First-principles data

* ZrNi2Si2 in I4/mmm, ε_biax = -0.75% in the (110) plane: HSE12s (remark: without LO-TO splitting) top optical phonon 494 cm⁻¹
* antiperovskite Sr3SnO in Pm-3m, -1.2% biaxial strain in the (001) plane: MACE-MPA-0 (machine-learned potential) (remark: without LO-TO splitting) top optical phonon 234 cm⁻¹
* RbNaSe in P4/nmm: PBEsol (remark: without LO-TO splitting) top optical phonon 197 cm⁻¹
* Pb2ZnSn3S6 in C2/m: optB88-vdW volume 25.6 Å³ per atom
* beta-strontium carbodiimide: optB88-vdW (remark: doubtful: it includes the strain energy of another functional's geometry) energy of formation -1.11 eV per atom [experiment: SrCN2 (phase not stated): formation enthalpy = -72.5 kcal/mol (298 K)]
* CuSnGe2O6 in R3: MACE-MPA-0 (machine-learned potential) (remark: doubtful: it includes the strain energy of another functional's geometry) energy of formation -1.42 eV per atom
* Sc4O4I3Br in Cm: r2SCAN+D3(BJ) highest zone-centre vibration of the computed cell 578.9 cm⁻¹
* InAl2P2Sb in I-4m2: r2SCAN hole mass (harmonic mean over directions) 0.243 m_e